Computed values

revTPSS predicts that ZnSnS3 (R3c, no. 161) (remark: doubtful: it includes the strain energy of another functional's geometry) has an E_f of -0.4 eV per atom.
PET-OMat-S (machine-learned potential) gives a nanosheet of ScNbS2Se2 (C2/m, no. 12) (1 layer) (remark: doubtful: it includes the strain energy of another functional's geometry) an E_f of -1.2 eV per atom.
PBEsol predicts that Sc2InAlGaN5 (C2/m, no. 12) has an E_f of -1.1 eV per atom.
PBEsol predicts that TaVTeSe7 (P1, no. 1) (remark: doubtful: it includes the strain energy of another functional's geometry) has an E_f of -0.4 eV per atom.
PBEsol predicts that PdNi6AgIn4 (Pmm2, no. 25) (remark: doubtful: it includes the strain energy of another functional's geometry) has an E_f of 0.0 eV per atom.
LDA predicts that a nanosheet of WMo2S3Se3 (remark: doubtful: it includes the strain energy of another functional's geometry) has an E_f of -0.8 eV per atom.
r2SCAN predicts that ScBiO2Se (Cmcm, no. 63) (remark: doubtful: it includes the strain energy of another functional's geometry) has an E_f of -2.1 eV per atom.
PET-MAD-S 1.6 (machine-learned potential) gives Sn3Si5C4 (Pm, no. 6) an E_f of 0.6 eV per atom.
PET-OMat-S (machine-learned potential) gives InGaAl2 (Pm, no. 6) an E_f of 0.1 eV per atom.
SevenNet-l3i5 (machine-learned potential) predicts that Hf2TiCN2 (Imm2, no. 44) has an E_f of -1.5 eV per atom.
r2SCAN predicts that MoGeSi (Pmn21, no. 31) (remark: doubtful: it includes the strain energy of another functional's geometry) has an E_f of -0.3 eV per atom.
PBEsol+D3(BJ) predicts that Bi2SbAsSeTe5 (Pm) (remark: doubtful: it includes the strain energy of another functional's geometry) has an E_f of -0.1 eV per atom.
AM05 gives HfNbTi2O8 (P422, no. 89) (remark: doubtful: it includes the strain energy of another functional's geometry) an E_f of -3.1 eV per atom.
r2SCAN predicts that Mn3Pt (P63/mmc, no. 194) has an E_f of 0.1 eV per atom.
PBEsol gives MnCoP (Pnma) an E_f of -0.7 eV per atom.
SCAN predicts that SnGeSi2O8 (P1) (remark: doubtful: it includes the strain energy of another functional's geometry) has an E_f of -2.3 eV per atom.
PBEsol gives Ni2GeSi (P21/m) (remark: doubtful: it includes the strain energy of another functional's geometry) an E_f of -0.5 eV per atom.
PBE gives Zn2SSe (R3m) an E_f of -0.7 eV per atom.
PBEsol gives ZrTaC2 (P4/mmm) (remark: doubtful: it includes the strain energy of another functional's geometry) an E_f of -0.8 eV per atom.
r2SCAN gives a nanosheet of WVS4 an E_f of -0.9 eV per atom.
PET-OMAD-S (machine-learned potential) predicts that a nanosheet of Si3H (P-3m1, no. 164) (1 layer) (remark: doubtful: it includes the strain energy of another functional's geometry) has an E_f of 0.0 eV per atom.
PBE predicts that TaAg3 (Pm-3m, no. 221) has an E_f of 0.6 eV per atom.
PET-MAD-S 1.6 (machine-learned potential) predicts that YInSc2N4 (Pmm2) has an E_f of -1.6 eV per atom.
PBEsol predicts that Ag3In4 (Amm2) has an E_f of 0.0 eV per atom.
PBE gives MgHgZnTe3 (Imm2, no. 44) (remark: doubtful: it includes the strain energy of another functional's geometry) an E_f of -0.5 eV per atom.
PET-OMat-S (machine-learned potential) predicts that Na2CdSnSe4 (C2/m) has an E_f of -0.7 eV per atom.
PET-OMAD-S (machine-learned potential) predicts that orthorhombic germanium monosulfide (Pnma, no. 62) (remark: doubtful: it includes the strain energy of another functional's geometry) has an E_f of -0.3 eV per atom. In experiments on GeS (Pnma), the formation enthalpy is -0.358 eV/atom (298 K).
LDA gives Sn2S3Se (Cm) (remark: doubtful: it includes the strain energy of another functional's geometry) an E_f of -0.5 eV per atom.
PBE predicts that AgCuAl (I4mm, no. 107) has an E_f of -0.1 eV per atom.
SevenNet-l3i5 (machine-learned potential) gives InAl3O6 (R3, no. 146) an E_f of -2.6 eV per atom.
PBEsol gives LaYAl2O6 (R32) an E_f of -3.4 eV per atom.
r²SCAN+rVV10 predicts that a nanosheet of CuCrBr4 (P2/m, no. 10) (1 layer) has an E_f of -0.9 eV per atom.